When orthorhombic ZrSi2 (001) on a tetragonal Cu2CdGeTe4 (110) substrate is calculated with r2SCAN+rVV10 with HSE06 band edges (remark: this method failed a lab check: a barrier's change between two metals on one substrate), the n-type Schottky barrier is 0.24 eV and the p-type Schottky barrier is 0.28 eV.
When cubic TiRu (110) on a hexagonal SrAs (10-10) substrate is calculated with r2SCAN+rVV10 with HSE06 band edges (remark: this method failed a lab check: a barrier's change between two metals on one substrate), the n-type Schottky barrier is -0.06 eV and the p-type Schottky barrier is 0.63 eV.
When orthorhombic NiSb2 (110) on a tetragonal BaSrTi2O6 (110) [perovskite (100)] substrate is calculated with r2SCAN+rVV10 with HSE06 band edges (remark: this method failed a lab check: a barrier's change between two metals on one substrate), the n-type Schottky barrier is 0.25 eV and the p-type Schottky barrier is 3.05 eV.
When orthorhombic Cu3Al (100) on a cubic InSb (110) substrate is calculated with r2SCAN+rVV10 with HSE06 band edges (remark: this method failed a lab check: a barrier's change between two metals on one substrate), the n-type Schottky barrier is -0.25 eV and the p-type Schottky barrier is 0.34 eV.
When cubic Ag (110) on an orthorhombic Bi2Al4O9 (100) substrate is calculated with r2SCAN+rVV10 with HSE06 band edges (remark: this method failed a lab check: a barrier's change between two metals on one substrate), the n-type Schottky barrier is 1.25 eV and the p-type Schottky barrier is 2.61 eV.
We ran r2SCAN+rVV10 with HSE06 band edges on cubic HfW2 (110) on a tetragonal CuInS2 (110) substrate (remark: this method failed a lab check: a barrier's change between two metals on one substrate) and found that its n-type Schottky barrier is 0.14 eV and its p-type Schottky barrier is 1.05 eV.
When AuPb2 deposited on AlN (000-1) is calculated with r2SCAN with HSE06 band edges (remark: this method failed its lab check), the n-type Schottky barrier is 3.85 eV and the p-type Schottky barrier is 1.76 eV.
We ran r2SCAN with hybrid band edges on a film of amorphous Ca2Sc2O5 on SiGe (remark: a learned potential made the glass; this method failed its lab check) and found that its band offset CBM(insulator) − CBM(semiconductor) is 2.168 eV and its band offset VBM(semiconductor) − VBM(insulator) is 2.602 eV.